Simulation summary

Fe₃Co₄Ga₂ (space group P-3m1) by HISS → calculated band gap 0.00 eV